Computed values

At the DFT (PBEsol) level, trigonal BaH2CdO2Cl2 in P3m1 shows a total (electronic + ionic) dielectric constant of 11.0. According to DFT (PBEsol), rhombohedral KRhO2 (potassium rhodium oxide) in R3m has a total (electronic + ionic) dielectric constant of 9.9. At the DFT (r2SCAN) level, monoclinic CaMg3Se4 (calcium magnesium selenide) in Cm (under uniaxial strain of -1.2% in the [010] direction) shows a total (electronic + ionic) dielectric constant of 6.8. Experimentally, unstrained Ga2S3 (γ, F-43m) has a static permittivity of 7.5 (298 K, infrared reflectivity). According to DFT (PBEsol), hexagonal digallium trisulfide (-1% equibiaxial strain in (0001)) has a total (electronic + ionic) dielectric constant of 10.4. According to DFT (r2SCAN), cubic K2HfTeO6 in Fm-3m (under uniaxial strain of -1.2% in the [001] direction) has a total (electronic + ionic) dielectric constant of 15.6. According to DFT (r2SCAN), orthorhombic Cs2AgAuTiS4 in C222 (1.5 GPa) has a total (electronic + ionic) dielectric constant of 8.3. According to DFT (PBEsol), monoclinic Lu2BiSbO8 in C2 (remark: doubtful) has a total (electronic + ionic) dielectric constant of 18.7. At the DFT (r2SCAN) level, cubic MgS2 (magnesium sulfide) in Pa-3 shows a total (electronic + ionic) dielectric constant of 8.6. At the DFT (r2SCAN) level, monoclinic Ba4Tl3InAs4 (barium thallium indium arsenide) in Cm shows a total (electronic + ionic) dielectric constant of 16.6. At the DFT (PBEsol) level, orthorhombic Cs3Au2Br (cesium gold bromide) in Immm shows a total (electronic + ionic) dielectric constant of 6.4. According to DFT (r2SCAN), trigonal AcScSeO6 in P312 (at the lattice parameters of AcScTeO6) has a total (electronic + ionic) dielectric constant of 17.6. At the DFT (r2SCAN) level, Ga2SiSe in I-42d (+1% biaxial strain in the (100) plane) shows a total (electronic + ionic) dielectric constant of 14.5. At the DFT (r2SCAN) level, triclinic calcium pyrovanadate in P-1 (under uniaxial strain of +1.5% in the [010] direction) shows a total (electronic + ionic) dielectric constant of 13.7. According to DFT (r2SCAN), tetragonal Li2RaPbSe4 (lithium radium lead selenide) in I-42m (remark: doubtful) has a total (electronic + ionic) dielectric constant of 10.9. At the r2SCAN+D3(BJ) level, triclinic As3PO4F4 in P1 shows a total (electronic + ionic) dielectric constant of 4.9. According to DFT (PBEsol), CsVOBrCl3 in P1 (+2% biaxial strain in the (100) plane, other dimensions held) (remark: doubtful) has a total (electronic + ionic) dielectric constant of 7.8. According to DFT (PBEsol), monoclinic SrInClBr2 in P21/m (+1.2% equibiaxial strain in (001)) has a total (electronic + ionic) dielectric constant of 12.2. At the DFT (r2SCAN) level, monoclinic ordered Mg0.5Cd0.25Zn0.25Se in Cm (-0.8% equibiaxial strain in (001)) shows a total (electronic + ionic) dielectric constant of 8.1. According to DFT (PBEsol), thortveitite-type YPS (+0.75% equibiaxial strain in (100)) has a total (electronic + ionic) dielectric constant of 9.2. At the r2SCAN+D3(BJ)-ATM level, K6OPo2 in P-3m1 shows a total (electronic + ionic) dielectric constant of 8.2. At the DFT (r2SCAN) level, monoclinic cesium bisulfide in P21/m (-1% equibiaxial strain in (010)) shows a total (electronic + ionic) dielectric constant of 6.4. Experimentally, unstrained CeO2 (cubic, Fm-3m) has a static permittivity of 26. According to r2SCAN+D3(BJ), cubic ceric oxide ([001]–[110] shear strain: +4.5%) has a total (electronic + ionic) dielectric constant of 27.4. According to DFT (r2SCAN), tetragonal ordered CsBaAs0.5Sb0.5 in P4mm (2 GPa) has a total (electronic + ionic) dielectric constant of 12.5. According to DFT (r2SCAN), tetragonal K2HgSiSe4 in I-42m (+2.4% axial strain along [001] at fixed cross-section) has a total (electronic + ionic) dielectric constant of 12.4. According to DFT (r2SCAN), orthorhombic MgB2C2 in Pnnm ([010]–[001] shear strain: +1.8%) has a total (electronic + ionic) dielectric constant of 12.0. At the r2SCAN+D3(BJ) level, cubic MgHe2TiF6 in Fm-3m shows a total (electronic + ionic) dielectric constant of 6.1. At the DFT (r2SCAN) level, tetragonal ordered Cs1.5Rb0.5Te in P-4m2 (0.5 GPa) shows a total (electronic + ionic) dielectric constant of 5.6. At the DFT (r2SCAN) level, triclinic ordered MgSi0.75Ge0.25N2 in P1 (+2.4% axial strain along [010] at fixed cross-section) shows a total (electronic + ionic) dielectric constant of 8.7. According to DFT (PBEsol), BaPb3O4 in I4mm has a total (electronic + ionic) dielectric constant of 17.5. According to DFT (r2SCAN), orthorhombic mercury difluoride in Pnma has a total (electronic + ionic) dielectric constant of 15.0. According to DFT (r2SCAN), Cs2PdClBr3 in Amm2 has a total (electronic + ionic) dielectric constant of 4.7. At the DFT (r2SCAN) level, tetragonal BaCu2O2 (barium copper oxide) in I41/amd ([001]–[100] shear strain: +2.25%) shows a total (electronic + ionic) dielectric constant of 14.7.